[DFT (PBEsol)] trigonal Nb₃W₂Mo₄ in P3̄m1 (remark: without LO-TO splitting): highest optical phonon frequency at Γ = 258 cm⁻¹
[MACE-MPA-0 (machine-learned potential)] orthorhombic K₂Li₄BiSb in Pmm2, uniaxial strain ∥ [001]: -2.25%, transverse dimensions constant: wavenumber of the lowest-lying optical phonon at the Brillouin zone centre (negative if imaginary) = 60.68 cm⁻¹